Within PBEsol, ordered Cs₀.₅K₁.₅S (P4̄m2) (on the lattice of CsRb3S2) is found to have a computed band gap of 1.81 eV.

Within PET-OMat-S (machine-learned potential), Co₁₀RhPd₅ (C222) (remark: without LO-TO splitting) is found to have a highest-frequency Γ mode without LO–TO splitting of 254 cm⁻¹.

Within SCAN, ordered Hg₀.₂Zn₀.₈Te (R3m) (+1% uniaxial strain along [0001]) is found to have a computed band gap of 0.47 eV.

Magnéli phase V₉O₁₇ (+1.5% biaxial strain in the (001) plane, other dimensions held) was studied in LDA (remark: doubtful: the cells may differ in a second way, such as a distortion that only some of them made, so their differences needn't come from the stated change), where its electronic DOS in a window of about ±0.4 eV centered on the Fermi energy equals 0.591 states/eV per atom and its maximum atom-resolved spin moment equals 1.364 Bohr magnetons.

Within r2SCAN+rVV10, PbW₃ (Pm3̄n) is found to have a computed band gap of 0.00 eV.

FeSi2 (P6/mmm) was studied in TM, where its magnetic moment per atom equals 0.83 Bohr magnetons per atom.

Within HSE06, AlNiMg₂ (P6₃/mmc) (+0.75% uniaxial strain along [1-100]) is found to have a computed band gap of 0.00 eV.

Within PBEsol, ReTiS₄ (P3̄m1) is found to have a magnetic moment per atom of 0.00 Bohr magnetons per atom.

ordered HfSi₀.₅Ge₀.₅ (Pmmm) was studied in r2SCAN, where its volume per atom equals 18.1 Å³/atom.

Sn₄SiC₃ (R3m) was studied in r2SCAN, where its electronic DOS in a window of about ±0.2 eV centered on the Fermi energy equals 0.317 states/eV per atom.

TaLaMg₂O₆ (R3̄) (+2% uniaxial strain along [11-20]) was studied in r2SCAN, where its volume per atom equals 13.0 Å³/atom.

Within SCAN, Ni₃Nb₂Si₄ (P3̄m1) is found to have an electronic DOS in a window of about ±0.2 eV centered on the Fermi energy of 0.364 states/eV per atom.

Within PET-OMat-S (machine-learned potential), RuRhCo6 (Pmm2) (+2% biaxial strain in the (001) plane, other dimensions held) is found to have a strain energy of 12.81 meV per atom and a half-trace of the in-plane stress tensor (compression negative) of 8.420 GPa.

Fe3Al4 (I4/mmm) was studied in r2SCAN, where its E_form equals -0.18 eV per atom.

Within r2SCAN+rVV10, MoW₂NbTe₈ (P3m1) is found to have a volume per atom of 26.1 Å³/atom.

CuNa₂NiO₄ (P2/m) was studied in BEEF-vdW, where its volume per atom equals 10.7 Å³/atom.